## MgZr4N6 (C2/m), temperature: 300
DFT-PBEsol results
κ_lat,c (300 K, BTE, PBEsol): 6.98 W/m-K

## CaSn4Te5 (I4/m), temperature: 300
DFT-PBEsol results
κ_lat,c (300 K, BTE, PBEsol): 2.87 W/m-K

## beta-Si3N4, temperature: 300, grain: 20
DFT-PBEsol results
κ_lat,c (300 K, BTE, PBEsol): 253.24 W/m-K
observed: thermal conductivity 180 W/(m K) (β, single crystal, along c, single grain within a sintered ceramic, thermoreflectance microscopy)

## AgBeAuSiTe4 (I-4), temperature: 300
DFT-PBEsol results
κ_lat,c (300 K, BTE, PBEsol): 0.81 W/m-K

## zinc-blende GeSi, temperature: 300
DFT-PBEsol results
κ_lat,c (300 K, BTE, PBEsol): 113.89 W/m-K

## MgCo2O4 (Fd-3m), temperature: 300
DFT-PBEsol results
κ_lat,c (300 K, BTE, PBEsol): 50.76 W/m-K

## phenakite (Be2SiO4), temperature: 300
DFT-PBEsol results
κ_lat,c (300 K, BTE, PBEsol): 71.74 W/m-K

## MgAl2O4 spinel (Fd-3m), temperature: 300
DFT-PBEsol results
κ_lat,c (300 K, BTE, PBEsol): 33.25 W/m-K
observed: thermal conductivity 15.1 W/(m K) (spinel, ceramic)